DFT results

Formula & Case & Method & As Hirshfeld charge [e] & Hirshfeld (stockholder) charge of the terminal H directly attached to the central As [e] & Hirshfeld charge on the ethyl group [e] & Unpaired spin population on arsenic from Hirshfeld analysis & Hirshfeld spin population ρ$_{spin}$ of the single-atom H substituent on the central As & Hirshfeld ρ$_{spin}$(C₂H₅) \\
\hline
gaseous AsHEt & name: ethylhydridoarsenic & ωB97X-D3(BJ) & 0.08 & -0.03 & -0.05 & 0.89 & 0.03 & 0.08 \\